DFT (PBEsol) predicts that α-PbO2-type TiO2 with 1 W for Ti and 2 N for O in 8 formula units (lowest arrangement found, stress-free) (remark: the same calculation in r2SCAN+rVV10 missed its lab check; these methods wrongly put other TiO2 phases below rutile; the α-PbO2-type cell's phonons weren't tested) has a relative energy (rutile = 0) of -17.2 meV per formula unit.

DFT-LDA gives Al/V co-substituted anatase TiO₂ with 1 Al and 1 V on the Ti sublattice per 16 f.u. (relaxed to zero stress, lowest-energy configuration sampled) (remark: the same calculation in r2SCAN+rVV10 missed its lab check; these methods wrongly put other TiO2 phases below rutile) a relative energy (rutile = 0) of -10.3 meV per formula unit.

r2SCAN+rVV10 predicts that anatase-phase TiO₂ in which 2 Sc and 1 W replace Ti atoms in a cell of 8 formula units (relaxed to zero stress, lowest-energy configuration sampled) (remark: this method missed its lab check; these methods wrongly put other TiO2 phases below rutile) has a relative energy (rutile = 0) of 10.0 meV per formula unit.

DFT (PBEsol) predicts that Be-substituted, oxygen-deficient TiO₂ (α-PbO₂ type, 1 Ti replaced and 1 O removed per 16 f.u.) (relaxed to zero stress, lowest-energy configuration sampled) (remark: the same calculation in r2SCAN+rVV10 missed its lab check; the rutile cell is partly reconstructed; the rutile cell can't hold a distortion that may lower it; the α-PbO2-type cell is partly reconstructed; these methods wrongly put other TiO2 phases below rutile; the α-PbO2-type cell's phonons weren't tested) has a relative energy (rutile = 0) of 15.0 meV per formula unit.

HSE06 on r2SCAN+rVV10 geometries predicts that (In, P) co-doped TiO₂ in the α-PbO₂ structure (1 In and 1 P on Ti sites per 8 f.u.) (relaxed to zero stress, lowest-energy configuration sampled) (remark: the same calculation in r2SCAN+rVV10 missed its lab check; these methods wrongly put other TiO2 phases below rutile; the α-PbO2-type cell's phonons weren't tested) has a relative energy (rutile = 0) of -64.0 meV per formula unit.

HSE06 on r2SCAN+rVV10 geometries gives brookite-type TiO₂ in which zirconium replaces 3 of the titanium atoms in 8 formula units (single SQS, relaxed to zero stress) (remark: the same calculation in r2SCAN+rVV10 missed its lab check; the brookite cell is partly reconstructed; these methods wrongly put other TiO2 phases below rutile; the brookite cell's phonons weren't tested) a relative energy (rutile = 0) of -48.3 meV per formula unit.

DFT (PBEsol) gives anatase TiO2 with 1 Mg for Ti and 2 Sb for Ti in 8 formula units (lowest arrangement found, stress-free) (remark: the same calculation in r2SCAN+rVV10 missed its lab check; these methods wrongly put other TiO2 phases below rutile) a relative energy (rutile = 0) of 40.0 meV per formula unit.

DFT (PBEsol) gives the 16-formula-unit brookite TiO₂ cell containing 1 Ca in place of Ti and 1 vacant O site (relaxed to zero stress, lowest-energy configuration sampled) (remark: the same calculation in r2SCAN+rVV10 missed its lab check; the rutile cell can't hold a distortion that may lower it; these methods wrongly put other TiO2 phases below rutile; the brookite cell's phonons weren't tested) a relative energy (rutile = 0) of -63.7 meV per formula unit.

HSE06 on r2SCAN+rVV10 geometries predicts that Gd-substituted, oxygen-deficient TiO₂ (α-PbO₂ type, 2 Ti replaced and 1 O removed per 12 f.u.) (relaxed to zero stress, lowest-energy configuration sampled) (remark: the same calculation in r2SCAN+rVV10 missed its lab check; the rutile cell is partly reconstructed; the rutile cell can't hold a distortion that may lower it; the α-PbO2-type cell is partly reconstructed; these methods wrongly put other TiO2 phases below rutile; the α-PbO2-type cell's phonons weren't tested) has a relative energy (rutile = 0) of -76.4 meV per formula unit.

DFT-LDA predicts that Nd-doped anatase TiO₂ with 2 Nd substituting for Ti and 1 oxygen vacancy per 12 formula units (relaxed to zero stress, lowest-energy configuration sampled) (remark: the same calculation in r2SCAN+rVV10 missed its lab check; the rutile cell is partly reconstructed; the rutile cell can't hold a distortion that may lower it; the anatase cell is partly reconstructed; these methods wrongly put other TiO2 phases below rutile) has a relative energy (rutile = 0) of -48.1 meV per formula unit.

DFT (PBEsol) predicts that brookite-type TiO₂ in which zirconium replaces 4 of the titanium atoms in 8 formula units (single SQS, relaxed to zero stress) (remark: the same calculation in r2SCAN+rVV10 missed its lab check; the brookite cell is partly reconstructed; these methods wrongly put other TiO2 phases below rutile; the brookite cell's phonons weren't tested) has a relative energy (rutile = 0) of -79.5 meV per formula unit.

r2SCAN+rVV10 predicts that Al-doped anatase TiO₂ with 2 Al substituting for Ti and 1 oxygen vacancy per 8 formula units (relaxed to zero stress, lowest-energy configuration sampled) (remark: this method missed its lab check; a lower form of the rutile cell exists; the anatase cell is partly reconstructed; a lower form of the anatase cell exists; these methods wrongly put other TiO2 phases below rutile) has a relative energy (rutile = 0) of -49.4 meV per formula unit.

HSE06 on r2SCAN+rVV10 geometries predicts that anatase TiO2 with 3 Sc for Ti and 1 interstitial Sc in 16 formula units (lowest arrangement found, stress-free) (remark: the same calculation in r2SCAN+rVV10 missed its lab check; the rutile cell can't hold a distortion that may lower it; these methods wrongly put other TiO2 phases below rutile) has a relative energy (rutile = 0) of -39.0 meV per formula unit.

DFT (PBEsol) gives anatase-phase TiO₂ in which 2 In and 1 W replace Ti atoms in a cell of 8 formula units (relaxed to zero stress, lowest-energy configuration sampled) (remark: the same calculation in r2SCAN+rVV10 missed its lab check; these methods wrongly put other TiO2 phases below rutile) a relative energy (rutile = 0) of -5.5 meV per formula unit.

r2SCAN+rVV10 gives (Sc, Cl)-codoped TiO₂ in the α-PbO₂ structure (2 Sc_Ti + 2 Cl_O in 8 f.u.) (relaxed to zero stress, lowest-energy configuration sampled) (remark: this method missed its lab check; the α-PbO2-type cell is partly reconstructed; these methods wrongly put other TiO2 phases below rutile; the α-PbO2-type cell's phonons weren't tested) a relative energy (rutile = 0) of -10.0 meV per formula unit.

HSE06 on r2SCAN+rVV10 geometries gives TiO₂ (anatase, 8 f.u.) with Ba on 1 of the Ti sites and 2 H in interstitial positions (relaxed to zero stress, lowest-energy configuration sampled) (remark: the same calculation in r2SCAN+rVV10 missed its lab check; the rutile cell is partly reconstructed; these methods wrongly put other TiO2 phases below rutile) a relative energy (rutile = 0) of -120.7 meV per formula unit.

DFT-LDA gives baddeleyite-type TiO2 (no external stress) (remark: not checked against measurements; the baddeleyite-type cell is probably only metastable; these methods wrongly put other TiO2 phases below rutile; the baddeleyite-type cell's phonons weren't tested) a relative energy (rutile = 0) of -42.7 meV per formula unit.

HSE06 on r2SCAN+rVV10 geometries predicts that the anatase polymorph of TiO₂ with substitution of 2 Ti by Sb and 2 O by N in every 8 formula units (relaxed to zero stress, lowest-energy configuration sampled) (remark: the same calculation in r2SCAN+rVV10 missed its lab check; these methods wrongly put other TiO2 phases below rutile) has a relative energy (rutile = 0) of -26.6 meV per formula unit.

r2SCAN+rVV10 gives Lu-doped anatase TiO₂ with 2 Lu substituting for Ti and 1 oxygen vacancy per 12 formula units (relaxed to zero stress, lowest-energy configuration sampled) (remark: this method missed its lab check; the rutile cell can't hold a distortion that may lower it; these methods wrongly put other TiO2 phases below rutile) a relative energy (rutile = 0) of -15.2 meV per formula unit.

DFT (PBEsol) predicts that Y-substituted, oxygen-deficient TiO₂ (α-PbO₂ type, 2 Ti replaced and 1 O removed per 8 f.u.) (relaxed to zero stress, lowest-energy configuration sampled) (remark: the same calculation in r2SCAN+rVV10 missed its lab check; the α-PbO2-type cell is probably only metastable; the α-PbO2-type cell is partly reconstructed; these methods wrongly put other TiO2 phases below rutile; the α-PbO2-type cell's phonons weren't tested) has a relative energy (rutile = 0) of -84.6 meV per formula unit.

DFT-LDA gives α-PbO2-type TiO2 with 2 Y for Ti and 1 O vacancy in 16 formula units (lowest arrangement found, stress-free) (remark: the same calculation in r2SCAN+rVV10 missed its lab check; the rutile cell is partly reconstructed; the rutile cell can't hold a distortion that may lower it; the α-PbO2-type cell is partly reconstructed; these methods wrongly put other TiO2 phases below rutile; the α-PbO2-type cell's phonons weren't tested) a relative energy (rutile = 0) of -56.5 meV per formula unit.

HSE06 on r2SCAN+rVV10 geometries predicts that anatase TiO2 with 2 Ga for Ti and 1 O vacancy in 8 formula units (lowest arrangement found, stress-free) (remark: the same calculation in r2SCAN+rVV10 missed its lab check; the anatase cell is probably only metastable; these methods wrongly put other TiO2 phases below rutile) has a relative energy (rutile = 0) of -104.9 meV per formula unit.

HSE06 on r2SCAN+rVV10 geometries gives TiO₂ (structure type α-PbO₂) with S-for-O substitution at a level of 1 S per 8 f.u. (no external stress) (remark: the same calculation in r2SCAN+rVV10 missed its lab check; functionals give different forms of the α-PbO2-type cell; these methods wrongly put other TiO2 phases below rutile; the α-PbO2-type cell's phonons weren't tested) a relative energy (rutile = 0) of -1.7 meV per formula unit.

HSE06 on r2SCAN+rVV10 geometries predicts that Mg-doped anatase TiO₂ with 1 Mg substituting for Ti and 1 oxygen vacancy per 16 formula units (relaxed to zero stress, lowest-energy configuration sampled) (remark: the same calculation in r2SCAN+rVV10 missed its lab check; these methods wrongly put other TiO2 phases below rutile) has a relative energy (rutile = 0) of -77.2 meV per formula unit.